DFT results

Calculations on the N(O)–V(O) pair in c-indium oxide (total magnetic moment 1 μB for q = +2 and 0 μB for q = +1, metastable configuration at q = +2) with HISS (remark: one charge is never the lowest (negative U); the host also self-traps holes; such barriers missed their lab check, and real ones can be far lower) yield a hole capture barrier E_b (classical, CCD, initial charge state q = +1) of 0.06 eV and a Marcus activation energy for hole capture by the defect in charge state +1 of 0.01 eV. Calculations on the vapor-phase conversion of RhHCl2 and SiH4 into RhH2Cl and SiH3Cl by exchange of ligands with ωB97X-D3(BJ) yield an entropy of activation at 298 K and 1 bar relative to the separated reactants on the triplet path of -150.6 J/(mol K) and a ZPE(TS) − ZPE(separated reactants) for the triplet channel of 6.2 kJ mol⁻¹. With rev-vdW-DF2, we obtain for an ordered monolayer of the carboxylic acid C3H6O2 (R-COOH → RCOO* + ½ H2, R = ethyl) on adsorbate-free Pt(111) surface (2-molecule cell, 4.28 molecules/nm²) an average number of bonds to the surface of 2 per molecule and a mean bond length between adsorbate O and surface Pt of 2.12 Å. With r2SCAN, we obtain for O at the coincidence interface of Mo(110) with N-terminated wurtzite AlN(000-1) (one solute atom per 0.84 nm², matched at 6:5 surface cells, rotated by 19.5°, AlN strained by 1.4% and -0.6%) (remark: not checked against measurements; an idealized interface, with no sites tried inside the AlN; a lower, rearranged form isn't counted) a solute trapping energy at the most stable trap site relative to an interstitial site in bulk Mo, negative if trapped of -2.49 eV. With HSE06, we obtain for Mn on Ge's site in diamond-cubic Ge (Fd-3m) (at the measured lattice, charge -2, spin 5/2, about Td symmetry, nucleus: Ge with 4 Ge at 2.43 to 2.46 Å, 3.99 Å from the atom with the most spin, mean of 12 alike) (remark: the isotropic part lacks core polarization) a ⁷³Ge principal hyperfine coupling constant of smallest magnitude of -2.66 MHz, a principal HFCC A(⁷³Ge), intermediate in magnitude of -2.66 MHz and a germanium-73 hyperfine interaction along the principal axis of strongest coupling of -3.00 MHz. With r2SCAN, we obtain for Sc(Nb) in trigonal diniobium nitride (P-31m) a net Bader charge of scandium of 1.50 e, a magnetic moment on the Sc atom of 0 Bohr magnetons, a relaxation volume ΔV_rel of 1.4 Å3 and a nearest Sc–N separation of 2.19 Å. Calculations on a w-ZnO(0001) parallel-plate capacitor (MoSi2(110) plates, shorted, V = 0) (8 cation planes, MoSi2 (tetragonal) pseudomorphically strained to the film, idealized sharp single-domain stack) with LDA on r2SCAN+rVV10 geometries (remark: the same calculation in r2SCAN+rVV10 missed its lab check; the electrode is strained by up to 5.6%; carriers spilled into the film in r2SCAN+rVV10, so barriers and fields reflect a pinned band edge, not the interface; includes any change in the interface's bonding) yield a ΔΦ_B for electrons (P away from electrode − P toward electrode) of -0.69 eV. With DD-PBE0 on HSE06 geometries, we obtain for the F(O)–Zn(Ga) pair in β-gallium oxide (C2/m) (charge +1, spin 1/2, on the Ga site with 4 O at a mean 1.84 Å and the O site with 3 Ga at a mean 1.91 Å, about C1 symmetry, nucleus: Zn with 3 O at 1.86 to 1.96 Å and 1 F at 2.02 Å, part of the defect, 1.96 Å from the atom with the most spin) (remark: the sign means little, as η is near 1) an eQV_zz/h (⁶⁷Zn) of 31.8 MHz. With r2SCAN, we obtain for a near-interface H-decorated B_C defect in the polar-face SiO2/4H-SiC stack (depth 1.3 Å in the 4H-SiC, SiO2 on Si-face (0001), interface 1) (remark: one site in one model; one charge is only metastable; its depth differs with its charge; the same calculation in HSE06 missed its lab check) a (+1/0) charge transition level above the VBM of 4H-SiC of -0.16 eV. With r2SCAN+rVV10, we obtain for the etch step (*O)(*Si)(*SiCl)SiCl + Cl2(g) → (*O)(*SiCl)SiCl2 + *SiCl (Cl2 breaking the Si-Si back bond; O inserted in one of its back bonds) on Si(100)-2×1 with the dangling bond of every dimer atom saturated by one Cl (computational cell spanning 1.18 nm² in the surface plane) (remark: not checked against measurements) a reaction energy from separated reactants to product of -2.55 eV. With HSE06, we obtain for the Ga(As)–Ga(As) pair in zincblende gallium arsenide (charge -1, spin 1/2, about C1 symmetry, nucleus: As with 4 Ga at 2.45 to 2.49 Å, 4.14 Å from the atom with the most spin) (remark: sensitive to the k-mesh; the sign means little, as η is near 1) a quadrupole coupling constant e²qQ/h of ⁷⁵As of -16.5 MHz and an EFG asymmetry parameter η of 0.93. With r2SCAN, we obtain for a free-standing 1.49 nm diameter [110] nanowire of cubic purple plague (Fm-3m) (modeled as a periodic Al27Au14 cell of 41 atoms) a fractional coordination loss 1 − ⟨Z⟩/Z_bulk of the ideal cut (neighbors within 3.12 Å) of 17 % and a share of atoms with fewer nearest neighbours than in the bulk (ideal cut) of 59 %.